We ran RPBE on Mn_Al at the Σ3 (112)[1-10] STGB in CsCl-type IrAl (solute coverage of one atom per 0.88 nm²) (remark: not checked against measurements) and found that its E_seg at the most stable segregation site, relative to a substitutional site in bulk IrAl (negative if bound) is -0.06 eV.